Calculated properties

* amorphous In-Ga oxide (In:Ga = 1:2), In atom (bonded to 4 O; to 5 O without the defect; 2.61 Å from the defect) at an O vacancy (charge +2; the missing O was bonded to 2 In and 1 Ga; nearest metals In at 1.6 Å, Ga at 2.6 Å, In at 2.6 Å, Ga at 3.1 Å and Ga at 3.6 Å): HSE06 on r2SCAN geometries (remark: such values missed their lab check, which had only other elements; a learned potential made the glass; includes a lasting rearrangement of the glass) C_Q(¹¹⁵In) -292 MHz
* zinc(II) oxide, P replacing O (P<sub>O</sub>), uncharged, spin magnetic moment 1 μ<sub>B</sub>: PBEsol (partly with r2SCAN force constants) + T-matrix (remark: not checked against measurements; leaves out scattering by the defect's spin or reorientation; the change in the bonds probably reaches beyond the atoms calculated; sensitive to a small gap between the defect's levels) lowest resonant phonon-scattering frequency, sharp or broad, from the scattering phase shifts 2.2 THz
* electron-impact ion-pair formation from gas-phase PCl<sub>2</sub>(NiPr<sub>2</sub>) yielding PCl<sub>2</sub>⁻ and rearranged NiPr<sub>2</sub>⁺: r2SCAN-D4//ωB97X-D3(BJ) (remark: not checked against measurements) thermodynamic threshold (T = 0 K) 6.09 eV
* gas-phase formation of TaCl<sub>3</sub>F<sub>2</sub> and HF from TaCl<sub>2</sub>F<sub>3</sub> and HCl by protonolysis: transition-state theory with Eckart tunneling on PBE0-D3(BJ)//ωB97X-D3(BJ) (remark: the same calculation in ωB97M-V missed its lab check on rates) log10 of the high-pressure-limit rate constant (cm³ molecule⁻¹ s⁻¹) at 100 °C -16.2, log10 of the high-pressure-limit rate constant (cm³ molecule⁻¹ s⁻¹) at 200 °C -15.6, log10 of the high-pressure-limit rate constant (cm³ molecule⁻¹ s⁻¹) at 300 °C -15.2, log10 of the high-pressure-limit rate constant (cm³ molecule⁻¹ s⁻¹) at 400 °C -14.9
* aqueous oxidation of the Ge-Ge bond of GeH3-GeH3 (a cluster model of germanium) by H2O2 with HF, 3 additional explicit water molecules, 1 M preassociated etchant, single-step oxidation: ωB97M-V/C-PCM//B3LYP-D4 (remark: this method missed its lab check; the change with temperature is unreliable; B3LYP-D4 and ωB97M-V disagree, so the saddle may be misplaced; probably too high, as this functional overestimates saddles with a long O-O bond; ωB97M-V's barriers for Ge and SiGe are far above those from measured etch rates) per-bond log10 TST rate (rate in s⁻¹) for 1 M preassociated etchant at T = 80 °C -13.9
* Sb2Te3, recoiling Te atom, tetradymite structure, bonded to 6 Sb, 140-atom cell at 0 K, at r2SCAN+rVV10's lattice, kicked along [0.09 0.91 -1 -0.23], 41° from pointing at a bonded neighbour, on a line that passes 0.9 Å from the Te atom 4.3 Å ahead, one trajectory after a recoil of 17.2 eV: r2SCAN molecular dynamics primary knock-on atom (PKA) kinetic energy E<sub>k</sub> at a simulation time of 80.01 fs 2.45 eV, primary knock-on atom (PKA) kinetic energy E<sub>k</sub> at a simulation time of 119.78 fs 0.25 eV, primary knock-on atom (PKA) kinetic energy E<sub>k</sub> at a simulation time of 180.48 fs 0.53 eV, primary knock-on atom (PKA) kinetic energy E<sub>k</sub> at a simulation time of 262.98 fs 1.25 eV, primary knock-on atom (PKA) kinetic energy E<sub>k</sub> at a simulation time of 397.98 fs 0.19 eV, primary knock-on atom (PKA) kinetic energy E<sub>k</sub> at a simulation time of 592.98 fs 0.18 eV
* ruthenium aluminide in #221, vacancy-mediated migration of Ga, on the Ru sublattice, in a pair with one Ru vacancy: PBEsol on r2SCAN geometries (remark: not checked against measurements; an upper bound; activation energies built on it missed their lab check) E<sub>m</sub> (3D) 2.54 eV, energy of the highest solute–vacancy exchange transition state above the lowest-energy solute–vacancy pair 2.22 eV
* baddeleyite-type hafnium dioxide, Sn–C complex (Sn<sub>Hf</sub>–C<sub>O</sub>), charge -1, spin 1/2, on the O site with 4 Hf at a mean 2.20 Å, about C1 symmetry, nucleus: C with 1 Sn at 2.06 Å and 3 Hf at 2.24 to 2.31 Å, part of the defect and with the most spin: PBEsol on HSE06 geometries (remark: this charge is never the stable one) carbon-13 contact hyperfine coupling 38.4 MHz, dipolar part of the ¹³C hyperfine interaction, (A∥ − A<sub>iso</sub>)/2 56.4 MHz, ∫(ρ↑ − ρ↓) dV over the atom's Voronoi cell 0.672 electrons
* amorphous In-Ga-Zn oxide (In:Ga:Zn = 3:2:1), O atom (bonded to 2 In and 1 Ga; 2.59 Å from the defect) at interstitial H (charge -1; as H on metal; nearest metals In at 1.8 Å, In at 2.2 Å, Ga at 3.0 Å, Zn at 3.6 Å and In at 3.7 Å): LAK on r2SCAN geometries (remark: such values missed their lab check; a learned potential made the glass; usually not the lowest form at this charge; includes a lasting rearrangement of the glass) ¹⁷O NMR quadrupolar coupling parameter C_Q 5.47 MHz
* amorphous In-Ga-Zn oxide (In:Ga:Zn = 3:1:1), Zn atom (bonded to 4 O; 3.71 Å from the defect) at an O vacancy holding one H (charge +1; as H on metal; the missing O was bonded to 2 In and 2 Zn; nearest metals Zn at 1.9 Å, Zn at 1.9 Å, In at 2.1 Å, In at 2.5 Å and Zn at 3.7 Å): HSE06 on r2SCAN geometries (remark: such values missed their lab check; a learned potential made the glass) nuclear quadrupole coupling constant C_Q of ⁶⁷Zn -29.0 MHz
* one Pd atom replacing an Ti atom in the topmost plane of the C54-TiSi<sub>2</sub>(131) surface terminated by both Si and Ti, indices refer to a cell with a < b < c: RPBE on rescaled rev-vdW-DF2 geometries (remark: the same calculation in rev-vdW-DF2 missed its lab check on pure metals) ΔE<sub>sub</sub> (Pd from Pd(s), Ti to Ti(s)) -0.52 eV, solute segregation energy (zero at the corresponding site 4.6 Å deep, negative where this site is more stable) -1.64 eV
* hafnium orthosilicate in #141, vanadium replacing Hf, spin magnetic moments of 2 and 3 μB in charge states -1 and -2, respectively: HSE06 E(2-/-) - E<sub>VBM</sub> 5.16 eV, E<sub>CBM</sub> - E(2-/-) 2.08 eV
* the reaction Ni(tmeda)Cl2* → Ni(CH3N(CH2)CH2CH2N(CH3)CH3)Cl2* + H* on Ni/Si-terminated NiSi(111) precovered with 2.6 N(CH3)2 per nm², 1.54 nm² cell, tmeda: tetramethylethylenediamine: harmonic transition-state theory on rev-vdW-DF2 (remark: this method missed its lab check on clean surfaces' barriers; an adsorbed state may be short-lived; the barrier may be too low, as DFT didn't follow the whole path; may be too fast, as any rise to the separated fragments isn't counted) log10(k<sub>1</sub>/s⁻¹), forward step, T = 200 °C 2.4, log10(k<sub>1</sub>/s⁻¹), forward step, T = 300 °C 4.4, log10(k<sub>1</sub>/s⁻¹), forward step, T = 400 °C 5.7
* beta-silicon carbide, Fe replacing Si (Fe<sub>Si</sub>), spin magnetic moments of 2 and 1 μB in charge states +2 and +1, respectively: r2SCAN (remark: the spin is unsure; one charge would lose its carrier to a band; such values missed their lab check) relaxation energy in charge state +2, from the equilibrium geometry of charge state +1 0.16 eV, Huang-Rhys parameter for charge state +2, from the relaxed geometry of charge state +1 1.9, effective mode energy in charge state +2, one-dimensional +2/+1 configuration coordinate 62 meV, relaxation energy in charge state +1, from the equilibrium geometry of charge state +2 0.16 eV, Huang-Rhys parameter for charge state +1, from the relaxed geometry of charge state +2 1.9, effective mode energy in charge state +1, one-dimensional +2/+1 configuration coordinate 65 meV
* diniobium nitride in #162, vacancy-mediated migration of Sn, on the Nb sublattice, in a pair with one Nb vacancy: RPBE on r2SCAN geometries (remark: the same calculation in r2SCAN missed its lab check) diffusion activation energy at constant vacancy concentration 2.72 eV
* hydroxylated α-cristobalite SiO<sub>2</sub>(101) (single silanols, 4.9 OH/nm²), O atom (in C6H15O6Si; bonded to C and Si; accepting an H bond from O; one of 3 alike) of the adsorbed product of the step O-Si(OEt)3* + O3 → O-Si(OEt)2(OCHMe-OOOH)* (earlier: Si(OEt)4 binds at O-H and loses OEt as EtOH), surface concentration Γ = 0.61 nm⁻²: PBEsol ΔSCF on r2SCAN+rVV10 geometries (remark: its lab check passed, but had no case like this; the product may have lower forms) O 1s core-level binding energy (CLBE, from the surface's pre-adsorption vacuum level, aligned to one measured peak) 538.48 eV, O 1s CLS relative to the substrate component 0.54 eV
* gas-phase dissociative ionization e⁻ + FeCpEt(CO)2 → FeEt(CO)2⁺ + Cp + 2 e⁻: ωB97M-V//ωB97X-D3(BJ) (remark: not checked against measurements) thermodynamic threshold (T = 0 K) 10.05 eV
* Si-O bond breaking by acid hydrolysis (H<sub>3</sub>O⁺, aqueous) in the Si(OSiH<sub>3</sub>)F<sub>2</sub>-OSiH<sub>3</sub> cluster model of SiO<sub>2</sub>, 1 M etchant, 6 more waters treated explicitly, associative channel: PBE0-D3(BJ)/SMD//B3LYP-D4 (remark: this method missed its lab check; probably too high, as the hydronium must stay beside the bond) Δ‡G at 25 °C (greatest increase from the reactants or any preceding local minimum) 62.7 kJ/mol, common logarithm of the transition-state theory (TST) rate per bond per second in 1 molar etchant at 25 °C 1.8
* step Ru(CH<sub>2</sub>CHCHCH<sub>2</sub>)(CO)<sub>3</sub>* + O* → Ru(CO)<sub>3</sub>* + CH<sub>2</sub>CHCHCH<sub>2</sub>O* on Ru(0001) with a preadsorbed O coverage of 10.1 nm⁻², surface cell area 1.59 nm²: RPBE//rev-vdW-DF2 (remark: a ligand is bound by another atom than usual; the barrier may be too low, as DFT didn't follow the whole path; a lower path may have been missed; only an estimate, as no saddle converged) activation barrier with respect to the separately adsorbed reactants 1.65 eV
* ligand redistribution WH<sub>3</sub>Br<sub>2</sub>(g) + SiH<sub>4</sub>(g) → WH<sub>4</sub>Br(g) + SiH<sub>3</sub>Br(g): CCSD(T)//ωB97X-D3(BJ) (remark: not checked against measurements; the saddle lies below the separated products; strong spin-orbit coupling is left out; its basis overbinds saddles with such heavy atoms, so the barrier is probably too low) 298 K activation enthalpy for the doublet channel measured from the separated-reactant asymptote 58.6 kJ/mol
* iodine-doped 2H-MoSe<sub>2</sub> (P63/mmc) at a doping concentration of 2.0×10²¹ cm⁻³ (6.25% of Se sites), layered bulk, neutral dopants in a periodic supercell, undoped r2SCAN+rVV10 lattice parameters, without SOC: r2SCAN on r2SCAN+rVV10 geometries (remark: not checked against measurements) rms electron–defect scattering matrix element of the dopant multiplied by supercell volume Ω, for q = 1.10 Å⁻¹ at 0.03 eV from the conduction band edge 46 eV Å³
* N<sub>2</sub>(ads) on clean Ta(110), molecular adsorbate, areal density 0.81 nm⁻²: r2SCAN+rVV10 total Bader charge summed over the adsorbate atoms, net of nuclear charge -1.86 e, work function change upon adsorption -0.08 eV
* amorphous V3Si, melt-quenched, begun with parallel moments: PBEsol (remark: a learned potential made the glass) closest Si···Si contact 2.24 Å, minimum Si–V nearest-neighbour separation 2.27 Å, closest V···V contact 2.24 Å
* magnesium and molybdenum co-doped GaN, hexagonal BN-like polymorph with planarity enforced, 12.5% and 4.17% of cation sites respectively, relaxed lattice parameters and positions (zero stress), one Ga<sub>40</sub>Mg<sub>6</sub>Mo<sub>2</sub>N<sub>48</sub> SQS, no configurational averaging: r2SCAN (remark: not checked against measurements) unit-cell dimension a 3.343 Å, c lattice parameter 4.677 Å
* zinc-blende InAs in F-43m, H on As's site, neutral, H relaxed off the site, like an interstitial beside a vacancy, 1e20 defects/cm³: HSE06 (partly with r2SCAN force constants) + T-matrix and Boltzmann transport (remark: the same calculation in r2SCAN missed its lab check; from a small supercell, whose images affect the defect strongly) phonon thermal conductivity at 300 K with mean free paths limited to 20 nm by boundary scattering 2.32 W/mK, phonon thermal conductivity at 300 K with mean free paths limited to 100 nm by boundary scattering 3.90 W/mK, phonon thermal conductivity at 300 K with mean free paths limited to 1000 nm by boundary scattering 6.50 W/mK
* CuBe in Pm-3m, cleavage on the (111) plane, cut between atomic planes 0.77 Å apart, with Cu outermost on one side and Be on the other: r2SCAN unrelaxed separation energy at an opening displacement of 0.15 Å 0.131 J m⁻², unrelaxed separation energy at an opening displacement of 0.3 Å 0.432 J m⁻², unrelaxed separation energy at an opening displacement of 0.45 Å 0.820 J m⁻², unrelaxed separation energy at an opening displacement of 0.6 Å 1.245 J m⁻², unrelaxed separation energy at an opening displacement of 0.8 Å 1.818 J m⁻², unrelaxed separation energy at an opening displacement of 1.05 Å 2.487 J m⁻²
* titanium in #194, (11-29)-oriented surface, vicinal to (0001), no surface reconstruction: PBEsol (remark: not checked against measurements) vacuum work function 3.75 eV; vs measured: Ti (hcp, P63/mmc): work function 4.33 eV
* a-InGaZnO<sub>4</sub> at a low density of 5.24 g/cm³, Zn atom (with a share of the trapped electrons; neighbours O at 2.01, 2.02 and 2.03 Å; nearest metal Zn at 2.56 Å; 1.86 Å from the defect) at an O vacancy with one H 3.7 Å away (charge -1; as H on metal; the missing O was bonded to 1 In and 2 Zn; the metals nearest to the vacant site are In at 1.7 Å, Zn at 1.8 Å, Zn at 1.9 Å, Zn at 2.5 Å and Zn at 3.2 Å): LAK ΔSCF on r2SCAN geometries (remark: not checked against measurements; a learned potential made the glass; metals trap two of the electrons, and in HSE06 such forms are almost never as stable as charge +1; without the cell's charged background, about 0.2 eV higher per unit of positive charge) Zn 2p chemical shift in binding energy, referenced to the average of all Zn sites in the defect-free film 0.12 eV
* amorphous In-Zn-O with In:Zn = 1:2, O atom (bonded to 4 Zn at 1.93 to 2.17 Å), pristine, quenched model 3: LAK on r2SCAN geometries (remark: such values missed their lab check; a learned potential made the glass) ¹⁷O NMR quadrupolar coupling parameter C_Q -2.42 MHz
* zinc-blende boron nitride, vacancy–Si complex (V<sub>B</sub>–Si<sub>B</sub>), charge +1, spin 3/2, about Cs symmetry, nucleus: B with 4 N at 1.53 to 1.58 Å, 1.53 Å from the atom with the most spin: r2SCAN on HSE06 geometries boron-11 quadrupole coupling constant (QCC) 0.29 MHz, ∫(ρ↑ − ρ↓) dV over the atom's Voronoi cell -0.006 electrons
* clean Cu(111) surface after addition of 1.5 O/nm², recoil ejection of Cu from the surface, 0 K, 0.66 nm² cell, Cu kicked outward along the normal, 9 Cu-Cu and 1 Cu-O bonds to the surface, 1.09 Å below the topmost atom: r2SCAN pre-kick average length of its Cu-Cu surface bonds 2.56 Å, copper–oxygen bond length to the surface before the kick 1.88 Å, initial Bader charge of the Cu recoil atom 0.24 e, average net atomic charge (Bader) per Cu atom bonded to it before the recoil is applied 0.06 e, average net atomic charge (Bader) per O atom bonded to it before the recoil is applied -0.99 e
* ordered PbZr<sub>0.5</sub>Ti<sub>0.5</sub>O<sub>3</sub> in #160, Fe replacing Pb (Fe<sub>Pb</sub>), at the 3a Wyckoff position with 9 O nearest neighbours, average distance 2.77 Å: HSE06 (remark: a lower state may be missing; less sure for a partly filled d or f shell; a charge may not be stable; the host's gap is unsure; this method missed its lab check) E(2+/3+) - E<sub>VBM</sub> 0.15 eV, E<sub>CBM</sub> - E(2+/3+) 3.77 eV, E(-/0) - E<sub>VBM</sub> 3.21 eV, E<sub>CBM</sub> - E(-/0) 0.71 eV